DFT results

[MACE-MPA-0 (machine-learned potential)] ordered InP0.5As0.5(110) [I-42d, #122], thickness t = 4.2 Å: specific surface energy = 0.45 J/m²
[PBEsol] ZrTiSi2 [Pmn21], (010) surface, 20.3 Å film: DOS near E_F (about ±0.2 eV) = 0.472 states/eV per atom
[PBE] tetragonal SrHfO3(100), thickness t = 8.6 Å (remark: doubtful: it includes the strain energy of another functional's geometry): specific surface energy = 1.25 J/m²
[LDA] C3 Ga3 Sc1(11-20) [P-6m2, #187], thickness t = 6.9 Å: electron affinity (EA) = 3.66 eV
[PBE+D3(BJ)] ordered W0.5Mo0.5Se2 [Pmma, #51], isolated sheet, layer count 1: hole effective mass m_h* harmonically averaged over directions = 0.547 m_e
[PBE] AuCu2 [P-3m1]: formation energy = 0.04 eV per atom
[PBE+D3] C1 Ge3 Si2(100) [Imm2, #44], thickness t = 3.6 Å: specific surface energy = 0.89 J/m²
[HSE06@PBE] ordered Ga0.5Al0.5N [C222, #21], neutral native N interstitial, biaxially strained by -1.5% in the (110) plane ({100} in cubic notation), cell of 32 atoms (remark: doubtful): computed width of the largest electronic gap close to E_F = 1.769 eV